Relaxed structures from a DFT study of these cases:
- a Si dangling bond (backed by three N) with B in place of the Si near the interface of Si3N4 on the polar faces of GaN
- a Si dangling bond (backed by three N) near the interface of Si3N4 on the polar faces of GaN

They can include metastable forms and reference structures, such as a clean host or a free molecule. Learned potentials proposed many of the starting structures, and made any amorphous part.

A periodic cell (BGa75H20N146Si49), relaxed in r2SCAN:
291
Lattice="11.4786 0 0 -0.4415 11.4701 0 -0.2932 -0.2245 23.9293" pbc="T T T"
H 7.236 10.306 0.018
N 10.164 1.23 0.442
N 0.037 6.625 0.541
N 9.182 4.401 0.681
N 1.688 0.428 0.837
N 6.997 1.962 0.793
N 3.843 2.71 0.834
N 0.765 3.562 0.832
N 6.132 4.979 0.765
N 2.169 8.854 0.83
N 10.541 9.632 0.779
N 4.31 11.084 0.771
N 3.059 5.774 0.863
N 8.307 7.352 0.924
N 5.267 8.075 0.893
N 7.42 10.401 1.006
Ga 8.741 2.497 1.249
Ga 10.136 7.836 1.344
Ga 9.235 10.971 1.313
Ga 6.532 0.271 1.447
Ga 3.377 0.896 1.447
Ga 0.406 1.676 1.357
Ga 5.695 3.168 1.405
Ga 10.951 4.869 1.414
Ga 4.753 6.26 1.415
Ga 1.787 7.026 1.366
Ga 0.844 10.18 1.386
Ga 2.586 4.082 1.46
Ga 7.847 5.558 1.457
Ga 3.92 9.336 1.488
Ga 7.001 8.612 1.556
N 0.356 1.739 3.334
N 8.796 2.503 3.268
N 10.967 4.83 3.335
N 10.106 7.845 3.307
N 9.22 10.935 3.293
N 6.533 0.195 3.399
N 3.474 0.945 3.399
N 5.654 3.258 3.366
N 2.57 4 3.404
N 7.875 5.548 3.378
N 4.814 6.315 3.384
N 1.692 7.087 3.35
N 3.909 9.362 3.408
N 0.815 10.121 3.359
N 7.002 8.611 3.46
Ga 1.682 0.449 3.985
Ga 10.092 1.235 3.989
Ga 7.012 1.994 3.958
Ga 3.901 2.732 4.025
Ga 0.803 3.507 3.995
Ga 9.21 4.266 3.98
Ga 6.102 5.028 4.018
Ga 3.023 5.804 3.983
Ga -0.053 6.6 4.014
Ga 8.351 7.333 4.014
Ga 2.121 8.86 4.02
Ga 10.53 9.645 3.974
Ga 7.456 10.426 4.004
Ga 5.229 8.082 4.056
Ga 4.343 11.155 4.053
N 7.005 1.986 5.929
N 9.213 4.274 5.932
N 3.018 5.804 5.947
N 10.526 9.646 5.934
N 1.685 0.456 5.959
N 10.091 1.222 5.954
N 3.899 2.742 5.976
N 0.806 3.509 5.952
N 6.112 5.032 5.96
N -0.069 6.581 5.961
N 8.341 7.343 5.955
N 5.224 8.095 5.99
N 2.127 8.874 5.969
N 7.452 10.413 5.956
N 4.34 11.158 5.997
Ga 6.557 0.207 6.597
Ga 3.443 0.964 6.62
Ga 0.377 1.731 6.623
Ga 8.761 2.491 6.585
Ga 5.67 3.242 6.59
Ga 2.573 4.022 6.6
Ga 10.977 4.788 6.591
Ga 7.881 5.552 6.563
Ga 4.78 6.299 6.599
Ga 1.708 7.084 6.594
Ga 10.1 7.876 6.602
Ga 7.001 8.623 6.576
Ga 3.891 9.369 6.612
Ga 0.806 10.15 6.621
Ga 9.213 10.91 6.609
N 8.755 2.497 8.537
N 5.662 3.236 8.542
N 10.987 4.791 8.543
N 7.875 5.565 8.5
N 4.782 6.288 8.547
N 1.71 7.089 8.537
N 6.992 8.626 8.519
N 6.543 0.193 8.559
N 3.44 0.967 8.575
N 0.385 1.728 8.597
N 2.571 4.019 8.559
N 10.104 7.904 8.552
N 3.885 9.356 8.552
N 0.812 10.148 8.594
N 9.211 10.908 8.57
Ga 9.2 4.301 9.129
Ga -0.06 6.601 9.144
Ga 8.33 7.354 9.123
Ga 5.229 8.083 9.141
Ga 10.081 1.227 9.196
Ga 6.988 1.979 9.186
Ga 3.892 2.751 9.215
Ga 0.827 3.515 9.244
Ga 6.123 5.017 9.155
Ga 3.006 5.801 9.201
Ga 2.128 8.858 9.227
Ga 7.439 10.396 9.187
Ga 4.312 11.141 9.174
Ga 1.702 0.443 9.285
Ga 10.541 9.679 9.287
N 8.338 7.377 11.039
N 10.058 1.243 11.136
N 9.191 4.341 11.053
N 6.134 4.985 11.106
N 2.994 5.804 11.148
N -0.068 6.635 11.065
N 5.239 8.048 11.077
N 4.269 11.093 11.11
N 6.987 1.961 11.154
N 3.888 2.758 11.171
N 0.818 3.529 11.243
N 2.137 8.83 11.186
N 7.424 10.393 11.155
N 1.712 0.429 11.269
N 10.548 9.742 11.321
Ga 6.47 0.154 11.71
Ga 8.768 2.565 11.698
Ga 10.95 4.869 11.663
Ga 7.863 5.622 11.717
Ga 4.789 6.252 11.701
Ga 10.084 7.897 11.741
Ga 6.992 8.587 11.706
Ga 5.662 3.218 11.772
Ga 1.662 7.049 11.832
Ga 3.924 9.282 11.752
Ga 3.485 0.965 11.862
Ga 0.344 1.712 11.856
Ga 2.595 4.053 11.924
Ga 9.12 11.001 11.87
Ga 0.921 10.105 12.014
H 3.77 1.121 13.444
H 0.2 1.52 13.393
N 6.096 -0.014 13.539
N 8.938 2.949 13.55
N 10.776 5.201 13.598
N 8.067 5.771 13.635
N 5.004 6.099 13.596
N 9.981 7.82 13.639
N 6.974 8.278 13.597
N 4.046 8.675 13.745
N 2.942 4.274 13.798
N 1.379 7.123 13.761
N 9.02 -0.01 13.929
N 5.571 3.13 13.858
H -0.028 4.538 14.012
N 1.557 9.813 13.965
H 6.543 3.378 14.083
Si 9.133 4.569 14.091
H 4.251 9.612 14.128
Si 8.388 7.411 14.156
Si 5.484 7.605 14.193
Si 4.55 4.645 14.349
Si -0.244 6.837 14.292
H 0.438 2.661 14.452
Si 2.37 8.333 14.488
H 9.317 10.962 14.48
Si 5.585 1.319 14.563
Si 6.952 11.167 14.61
Si 8.826 1.711 14.709
N 0.543 3.399 15.154
N 7.245 1.366 15.27
Si 2.168 3.903 15.267
Si 0.881 10.59 15.259
N 1.512 0.798 15.507
N 10.655 10.64 15.68
N 3.36 2.732 15.843
N 9.182 4.315 15.758
N 4.649 0.449 15.897
N 10.089 1.834 15.906
N 5.682 7.638 15.904
N 8.45 7.831 15.866
N 6.581 10.166 15.918
N -0.436 6.771 16.05
N 4.709 4.826 16.078
Si 10.602 3.458 16.173
N 2.796 8.042 16.175
Si -0.112 0.801 16.28
Si 3.015 1.169 16.275
H 8.975 5.076 16.392
N 1.951 5.255 16.399
Si 7.028 8.579 16.429
Si 4.369 7.927 16.902
N 1.267 10.018 16.904
Si 5.271 10.862 16.917
H 6.426 2.046 17.032
Si 4.543 3.333 16.966
Si 9.743 7.549 16.959
Si 3.453 5.385 17.198
Si 0.497 5.752 17.155
Si -0.389 10.188 17.301
N 4.243 9.577 17.53
N 11.075 4.213 17.608
Si 2.503 9.167 17.601
N 5.707 2.353 17.694
N 2.597 1.341 17.926
N -0.161 0.32 18.001
N 10.28 8.908 17.957
N 4.076 6.689 18.095
N 7.093 8.757 18.133
N 6.869 0.115 18.166
N 3.509 3.992 18.191
N 9.317 6.435 18.189
H 2.045 0.604 18.337
N 0.609 6.761 18.583
H 8.707 2.169 18.686
Si 2.693 2.719 18.933
Si 7.378 10.348 18.874
Si 10.063 3.914 19.035
Si 5.942 1.293 19.143
N 9.622 2.237 19.125
B 8.302 5.98 19.127
N 8.383 4.566 19.342
N 2.125 8.842 19.338
Si 10.349 0.705 19.413
Si 10.592 6.529 19.395
N 8.98 10.68 19.512
Si 6.565 8.066 19.676
Si 10.118 9.306 19.661
Si 4.287 6.274 19.817
Si 1.619 7.265 19.943
N 5.023 -0.063 19.958
N 1.323 3.021 19.963
N 3.847 2.287 20.108
N 10.955 4.98 20.072
N 5.417 4.915 20.166
N 7.577 6.776 20.152
N 6.445 2.537 20.321
N 2.574 5.855 20.263
N 4.955 7.889 20.268
N 6.67 9.708 20.307
Si 7.091 4.159 20.401
N 9.931 7.786 20.358
N 2.167 0.315 20.506
Si 1.144 4.645 20.611
N -0.008 9.896 20.598
Si 1.738 10.06 20.581
Si 4.922 3.362 20.749
Si 3.805 0.729 20.79
Si 4.823 9.712 20.79
Si 1.145 1.591 21.047
N 10.997 0.942 21.122
H -0.36 10.723 21.099
Si 8.712 7.339 21.471
H 0.188 8.227 21.536
N 0.727 7.362 21.57
N 3.167 9.864 21.66
Si 7.272 10.062 21.91
N 8.383 0.252 22.152
N 7.357 4.345 22.164
N 0.79 4.818 22.321
N 8.175 8.687 22.322
N 4.531 3.624 22.407
N 9.565 6.007 22.358
N 5.551 10.132 22.398
H 7.587 0.775 22.539
N 4.094 0.929 22.47
Si 9.812 1.251 22.496
N 1.683 2.289 22.535
N 10.121 3.027 22.518
H 5.459 6.12 22.573
Si -0.146 6.226 22.65
Si 8.965 4.388 22.832
Si 5.783 4.727 22.945
Si 4.069 10.815 22.948
Si 3.439 2.396 23.041
Si 0.387 3.342 23.039
H 1.932 8.626 23.737
H 10.188 9.394 23.687
H 7.955 7.29 23.843
H 5.013 7.902 23.802

A periodic cell (BGa75H20N146Si49), relaxed in HSE06:
291
Lattice="11.4786 0 0 -0.4415 11.4701 0 -0.2932 -0.2245 23.9293" pbc="T T T"
H 7.241 10.301 0.022
N 10.168 1.229 0.45
N 0.035 6.626 0.536
N 9.183 4.402 0.68
N 7.001 1.961 0.814
N 3.847 2.711 0.835
N 0.767 3.563 0.831
N 6.131 4.98 0.767
N 2.169 8.855 0.839
N 10.543 9.633 0.791
N 4.314 11.081 0.768
N 1.691 0.429 0.86
N 3.059 5.774 0.884
N 8.31 7.355 0.928
N 5.269 8.075 0.903
N 7.423 10.399 1.008
Ga 8.745 2.498 1.256
Ga 9.235 10.97 1.322
Ga 3.383 0.896 1.449
Ga 0.41 1.679 1.363
Ga 5.697 3.17 1.41
Ga 10.954 4.871 1.411
Ga 4.755 6.26 1.424
Ga 1.784 7.027 1.37
Ga 10.138 7.836 1.351
Ga 0.845 10.18 1.399
Ga 6.534 0.267 1.452
Ga 2.587 4.079 1.465
Ga 7.848 5.56 1.456
Ga 3.921 9.336 1.494
Ga 7.004 8.612 1.564
N 0.356 1.74 3.34
N 8.799 2.503 3.273
N 10.968 4.831 3.334
N 10.107 7.844 3.314
N 9.221 10.936 3.301
N 6.534 0.193 3.404
N 3.478 0.945 3.402
N 5.655 3.259 3.37
N 2.57 3.998 3.408
N 7.876 5.548 3.378
N 4.816 6.315 3.392
N 1.691 7.087 3.355
N 3.91 9.362 3.414
N 0.815 10.121 3.37
N 7.004 8.611 3.467
Ga 1.684 0.45 3.987
Ga 10.093 1.235 3.995
Ga 7.013 1.994 3.959
Ga 3.902 2.731 4.028
Ga 0.803 3.509 3.999
Ga 9.212 4.267 3.983
Ga 6.104 5.028 4.023
Ga 3.023 5.803 3.983
Ga -0.053 6.598 4.018
Ga 8.352 7.332 4.019
Ga 2.123 8.859 4.026
Ga 10.53 9.644 3.981
Ga 7.457 10.425 4.011
Ga 5.23 8.082 4.062
Ga 4.345 11.155 4.059
N 7.005 1.985 5.932
N 9.213 4.274 5.934
N 3.018 5.803 5.949
N 10.525 9.645 5.941
N 1.686 0.455 5.961
N 10.091 1.221 5.958
N 3.899 2.741 5.979
N 0.806 3.51 5.955
N 6.113 5.031 5.964
N -0.069 6.581 5.965
N 8.341 7.342 5.96
N 5.224 8.094 5.995
N 2.128 8.873 5.974
N 7.452 10.412 5.963
N 4.341 11.157 6.002
Ga 6.557 0.207 6.601
Ga 3.444 0.963 6.623
Ga 0.378 1.73 6.624
Ga 8.761 2.491 6.587
Ga 5.671 3.241 6.593
Ga 2.574 4.022 6.601
Ga 10.977 4.787 6.594
Ga 7.882 5.551 6.567
Ga 4.78 6.298 6.602
Ga 1.708 7.083 6.598
Ga 10.1 7.875 6.606
Ga 7.002 8.622 6.581
Ga 3.891 9.368 6.616
Ga 0.806 10.149 6.623
Ga 9.213 10.909 6.614
N 8.754 2.496 8.539
N 5.662 3.236 8.544
N 10.986 4.791 8.546
N 7.875 5.564 8.504
N 1.709 7.087 8.54
N 6.992 8.625 8.525
N 6.543 0.193 8.563
N 3.441 0.965 8.578
N 0.384 1.728 8.597
N 2.571 4.019 8.56
N 4.781 6.287 8.55
N 10.103 7.902 8.556
N 3.885 9.354 8.556
N 0.81 10.146 8.595
N 9.21 10.907 8.575
Ga 9.2 4.3 9.132
Ga -0.061 6.599 9.148
Ga 8.329 7.353 9.128
Ga 5.229 8.081 9.145
Ga 10.081 1.227 9.196
Ga 6.987 1.978 9.188
Ga 3.891 2.749 9.216
Ga 0.827 3.515 9.244
Ga 6.122 5.016 9.158
Ga 3.005 5.8 9.204
Ga 2.126 8.856 9.228
Ga 7.438 10.395 9.192
Ga 4.313 11.139 9.178
Ga 1.701 0.441 9.283
Ga 10.54 9.677 9.29
N 8.336 7.375 11.043
N 10.056 1.243 11.136
N 9.191 4.34 11.056
N 6.133 4.982 11.109
N -0.07 6.633 11.069
N 5.239 8.045 11.082
N 4.271 11.088 11.114
N 6.985 1.961 11.155
N 3.887 2.756 11.171
N 0.819 3.53 11.24
N 2.993 5.805 11.151
N 2.134 8.829 11.188
N 7.422 10.392 11.162
N 1.709 0.425 11.263
N 10.545 9.739 11.324
Ga 6.468 0.156 11.715
Ga 8.766 2.564 11.699
Ga 10.95 4.867 11.664
Ga 7.862 5.62 11.72
Ga 4.789 6.249 11.706
Ga 10.081 7.894 11.746
Ga 6.991 8.584 11.712
Ga 0.346 1.712 11.848
Ga 5.658 3.215 11.773
Ga 1.659 7.049 11.835
Ga 3.921 9.278 11.752
Ga 3.482 0.961 11.861
Ga 2.596 4.052 11.923
Ga 9.119 11.001 11.868
Ga 0.919 10.104 12.013
H 3.735 1.111 13.445
H 0.208 1.523 13.392
N 6.098 0.009 13.547
N 8.935 2.95 13.55
N 10.778 5.198 13.6
N 8.068 5.766 13.635
N 5.006 6.09 13.6
N 9.975 7.812 13.643
N 6.97 8.27 13.603
N 4.041 8.668 13.746
N 2.938 4.278 13.8
N 1.371 7.128 13.764
N 9.018 -0.002 13.936
N 5.566 3.125 13.869
H -0.032 4.536 14.019
N 1.552 9.812 13.969
H 6.535 3.379 14.089
Si 9.137 4.568 14.088
H 4.248 9.601 14.132
Si 8.384 7.402 14.161
Si 5.48 7.598 14.195
Si -0.25 6.832 14.294
Si 4.542 4.64 14.355
H 0.446 2.663 14.463
Si 2.364 8.335 14.49
H 9.313 10.974 14.488
Si 5.6 1.333 14.581
Si 6.952 11.18 14.617
Si 8.831 1.717 14.714
N 0.547 3.402 15.162
N 7.253 1.372 15.281
Si 2.169 3.913 15.274
Si 0.885 10.592 15.266
N 1.52 0.799 15.514
N 10.661 10.651 15.685
N 3.36 2.743 15.844
N 9.186 4.314 15.753
N 4.654 0.465 15.899
N 10.102 1.837 15.896
N 5.679 7.641 15.905
N 8.446 7.827 15.871
N 6.578 10.171 15.918
N 4.698 4.832 16.082
N -0.444 6.766 16.051
Si 10.602 3.46 16.172
N 2.793 8.046 16.178
Si -0.101 0.81 16.277
Si 3.022 1.179 16.276
H 8.973 5.068 16.391
N 1.946 5.258 16.408
Si 7.024 8.585 16.424
Si 4.368 7.934 16.902
N 1.265 10.023 16.909
Si 5.272 10.871 16.918
H 6.433 2.06 17.048
Si 4.537 3.34 16.969
Si 9.742 7.55 16.961
Si 3.446 5.391 17.203
Si 0.488 5.752 17.158
Si -0.389 10.201 17.305
N 4.238 9.583 17.521
N 11.073 4.21 17.609
Si 2.503 9.168 17.597
N 5.695 2.356 17.692
N 2.599 1.35 17.924
N -0.155 0.338 18.002
N 10.277 8.915 17.953
N 4.072 6.697 18.096
N 7.091 8.767 18.131
N 6.846 0.119 18.167
N 3.512 4 18.2
N 9.326 6.435 18.195
H 2.046 0.613 18.333
N 0.609 6.771 18.576
Si 2.709 2.718 18.94
Si 7.37 10.36 18.866
Si 10.07 3.923 19.03
Si 5.918 1.309 19.14
N 9.634 2.253 19.144
B 8.317 5.986 19.137
N 2.132 8.843 19.334
Si 10.359 0.71 19.414
H 8.643 2.233 19.363
N 8.401 4.581 19.37
Si 10.601 6.537 19.4
N 8.98 10.692 19.503
Si 6.568 8.075 19.672
Si 10.115 9.315 19.653
Si 4.285 6.284 19.815
Si 1.618 7.268 19.934
N 5.031 -0.067 19.964
N 1.353 3.025 19.98
N 3.893 2.267 20.084
N 10.972 4.989 20.066
N 7.576 6.777 20.149
N 5.414 4.925 20.178
N 6.471 2.558 20.31
N 2.575 5.863 20.261
N 4.959 7.897 20.262
N 6.677 9.713 20.304
Si 7.086 4.203 20.409
N 9.926 7.796 20.356
N 2.171 0.32 20.502
Si 1.154 4.654 20.611
N -0.001 9.902 20.578
Si 1.744 10.063 20.569
Si 3.81 0.717 20.796
Si 4.94 3.358 20.751
Si 4.83 9.72 20.785
N 11.009 0.927 21.142
Si 1.152 1.593 21.054
H -0.352 10.724 21.087
Si 8.71 7.341 21.467
H 0.173 8.219 21.508
N 0.718 7.359 21.551
N 3.174 9.878 21.65
Si 7.277 10.06 21.907
N 8.396 0.248 22.159
N 7.355 4.359 22.17
N 0.792 4.82 22.32
N 8.168 8.681 22.321
N 4.536 3.615 22.405
N 9.565 6.007 22.351
N 5.556 10.135 22.392
H 7.6 0.77 22.54
N 4.093 0.929 22.473
Si 9.826 1.244 22.512
N 1.689 2.291 22.542
N 10.123 3.023 22.524
H 5.442 6.116 22.576
Si -0.15 6.223 22.64
Si 8.967 4.389 22.834
Si 5.78 4.727 22.947
Si 4.076 10.815 22.944
Si 3.441 2.394 23.043
Si 0.388 3.344 23.038
H 1.929 8.631 23.749
H 10.193 9.396 23.702
H 7.962 7.299 23.849
H 5.017 7.9 23.815
